First-principles data

| Compound | Space group | System | Functional | Remark | Result |
|---|---|---|---|---|---|
| amorphous In-Ga-Zn oxide (In:Ga:Zn = 2:1:3) | - | O atom (neighbours Zn at 1.90 Å (which has 4 O), Zn at 1.98 Å (4 O), Zn at 2.00 Å (4 O), Ga at 2.11 Å (5 O)), defect-free, quenched sample 3, 1 eV broadening, energy scale calibrated to ZnO's measured peak | r2SCAN with a full core hole | such values missed their lab check; a learned potential made the glass | O K-edge onset energy (σ = 0.25 Mb) 532.00 eV; centroid energy of the O K-edge absorption spectrum between 528 and 548 eV 538.78 eV; X-ray absorption peak energy E_p (O K edge, 1st of 3 peaks) 534.6 eV; absorption peak position E_peak at the O K edge (peak 2 of 3) 538.0 eV; O K-edge XAS peak energy E_peak (3rd of 3) 544.0 eV |
| zinc-blende GaAs | F-43m | Na on Ga's site, net spin 0 μB at charge 0 and 1 μB at charge -1 | r2SCAN | the spin is unsure; may be a broken-symmetry spin state; other motions may carry the capture; depends on the cell's size; from an extrapolated curve; such barriers missed their lab check, and real ones can be far lower | Marcus activation energy for electron capture by the defect in charge state 0 2.25 eV |
| Al2O3-covered Al0.25Ga0.75N(0001) | - | Al atom (bonded to 1 O at 1.76 Å, 2 N at 1.85 to 1.87 Å and 1 F at 1.91 Å; bonded to the added F; 0.8 Å into the Al0.25Ga0.75N from the interface at the Ga face (0001) of Al0.25Ga0.75N) at an N vacancy with added F (charge +2; 1.4 Å into the Al0.25Ga0.75N from the interface at the Ga face (0001) of Al0.25Ga0.75N) in a stack | HSE06 ΔSCF | atoms' shifts narrowly missed their lab check; one small model of the interface; the glass has partly ordered; the frozen core made Al's shifts 12% off in test molecules | shift in the aluminum 2p core-electron binding energy from its mean inside the pristine Al0.25Ga0.75N 1.90 eV |
| AlN(0001) surface with F at three-quarter coverage with respect to the top Al layer | - | recoil ejection of AlF from the surface, kick along the outward normal to the group AlF as a whole, which has 3 Al-N bonds to the surface and whose Al lies 1.67 Å below the highest atom, 1.00 nm² cell at 0 K | r2SCAN | on a coarse k-mesh that may miss the band edges | calculated energy gap of the slab prior to the recoil event 3.96 eV |
| amorphous SiO2 after drying, with 1.4 free OH/nm² and exposed, strained Si centers | - | C atom (bonded to 2 H, N and C; one of 4 alike) of intact adsorbed SiH2(NEt2)2, coverage 0.69 per nm² | r2SCAN ΔSCF on r2SCAN+rVV10 geometries | its lab check passed, but had no case like this; one small patch, and a learned potential made the glass; the surface is metastable, as it has a lower form; at best metastable, as a reacted form is lower | C 1s binding energy (referenced to the vacuum level of the adsorbate-free surface, calibrated to one measured line) 292.09 eV |
| H-terminated Si(111) (one H per surface Si atom) | - | band of the antisymmetric Si-C stretch of CH3 bonded to Si (mixed with the rock of CH3 bonded to Si; 2 modes per cell) at the reacting site after the step Si-H* + SiMe3(NMe2) → Si-SiMe3* + HNMe2, 1.2 nm² cell | rev-vdW-DF2 | the product may have lower forms | average bond length for the stretching mode 1.884 angstrom |
| the reaction CH2CHNH2* → CHCHNH2* + H* on Ni/Si-terminated NiSi(010) (axes b < a < c) | - | - | RPBE//rev-vdW-DF2 | - | transition-state energy relative to the adsorbed reactant 1.58 eV; E_TS − E(gas-phase reactant) 0.23 eV |
| amorphous In-Ga-Zn-O (In:Ga:Zn = 2:3:1) | - | O atom (of a hydroxyl; neighbours Ga at 1.83 Å (which has 4 O), In at 2.15 Å (6 O); H at 1.043 Å; 1.04 Å from the defect) at interstitial H (charge -1; as a hydroxyl; nearest metals Ga at 2.4 Å, Ga at 2.5 Å, In at 2.6 Å, Ga at 2.8 Å and In at 3.2 Å) | LAK ΔSCF on r2SCAN geometries | a learned potential made the glass; the structure isn't a minimum in HSE06; metals trap two of the electrons, and in HSE06 such forms are almost never as stable as charge +1; without the cell's charged background, about 0.2 eV higher per unit of positive charge | O 1s binding energy relative to the average for oxygen in the defect-free film 0.81 eV |